formula, space group, system, theory, remark, result
hexagonal InAlO3, P6_3/mmc, "(10-10)-oriented surface, 8.5 Å film", LDA, -, conduction band minimum below the vacuum level 4.80 eV
Pt2S2SeTe, P3m1, "neutral Pt interstitial, 24-atom cell, from the pure elements", PET-OMAD-S (machine-learned potential), doubtful: it includes the strain energy of another functional's geometry, formation energy E_f 1.53 eV
1T-NbSe2, P-3m1, "sheet, 1 layer", r2SCAN, doubtful: it includes the strain energy of another functional's geometry, formation enthalpy -0.93 eV atom⁻¹
monoclinic ordered Ta0.5Nb0.5P, Pc, "(010)-oriented surface, 14.1 Å film", r2SCAN, -, ionization potential (IP) 4.07 eV
ZrSiS, P4/nmm, "neutral S vacancy, 24-atom cell, from the pure elements", PBEsol, -, formation energy E_f 3.59 eV
trigonal PtNiAl3, P3m1, -, PBE, -, lowest Γ-point phonon frequency excluding acoustic modes (imaginary reported as negative) 141.8 cm⁻¹
trigonal PbSi2, P3m1, "(11-20)-oriented surface, 4.2 Å film", RPBE, -, E_surf 0.49 J m⁻²
HfZr2S5Se, P3m1, -, PBE+D3(BJ), -, unit-cell edge length a 3.644 Å; c 17.32 Å
TlAlPAs, P3m1, "(11-20) surface, 10.3 Å film", optB86b-vdW, -, conduction band minimum below the vacuum level 4.44 eV
AuCu3-type LaSn3, -, -, vdW-DF, -, density of electronic states g(E) within roughly 0.4 eV on either side of the Fermi level 0.579 states/eV per atom
HfSnS2Te2, -, sheet, PBE, -, unit-cell edge length a 3.813 Å; unit-cell edge length b 6.752 Å; mean distance to the closest neighbouring atom 2.677 Å; thickness d from the bottommost to the topmost atom 3.797 Å; average nearest-neighbor distance around S (CN = 3) 2.617 Å
hexagonal WMo2TiSe8, P-6m2, "neutral selenium vacancy (site 4 of 4), 36-atom cell", GFN1-xTB (tight binding), -, density of electronic states g(E) within roughly 0.4 eV on either side of the Fermi level 0.340 states/eV per atom
rhombohedral Zn6S4TeSe, R3, -, GLLB-SC, -, calculated energy band gap 2.63 eV
cubic Hf4Ni4Pb3Si, P-43m, -, SevenNet-0 (machine-learned potential), -, formation enthalpy -0.39 eV atom⁻¹
NbP, I41md, "Hf substituting for Nb, 1 in 18", r2SCAN, -, unit-cell edge length a 3.342 Å; c 11.49 Å; average distance from the dopant site to its 6 nearest neighbors 2.582 Å; lattice volume change on a per-atom basis 0.705 %
half-Heusler ZrCoBi, -, "(110)-oriented surface, 8.8 Å film", PBE, -, E_surf 1.43 J m⁻²
Ga4SeS3, Cm, "sheet, 2 layers", PBE+D3(BJ), doubtful, ionization potential (IP) 5.96 eV
orthorhombic Mg3Al2S6, Pnnm, -, PBE+D3(BJ), -, hole effective mass m_h* harmonically averaged over directions 0.999 m_0
orthorhombic Hf5ZrNi3Pt3Ge6, Pmm2, -, PBEsol, -, density 11.38 g/cm³; mean distance to the closest neighbouring atom 2.569 Å; unit-cell edge length a 4.199 Å; unit-cell edge length b 4.200 Å; c 18.05 Å; average nearest-neighbor distance around Zr (CN = 4) 2.544 Å
Ag4Br3Cl, Pm-3m, -, PET-OMAD-S+D3(BJ) (machine-learned potential), -, formation enthalpy -0.41 eV atom⁻¹
tausonite (SrTiO3), -, "neutral strontium vacancy, 40-atom cell, from the pure elements", RPBE, doubtful: it includes the strain energy of another functional's geometry, formation energy E_f 7.75 eV
wolframite NiWO4, -, "(001)-oriented surface, 7.4 Å film", revPBE, -, conduction band minimum below the vacuum level 6.37 eV
cubic ordered Na0.25Li0.75F, Pm-3m, -, PBEsol, -, "highest zone-center phonon frequency of the computed cell 467.6 cm⁻¹; E_mix (ref. LiF and NaF, both Fm-3m) 71.34 meV per atom"
trigonal KAlMo2O8, P-3m1, "(10-10)-oriented surface, 9.7 Å film", PBEsol, doubtful: it includes the strain energy of another functional's geometry, E_surf 1.99 J m⁻²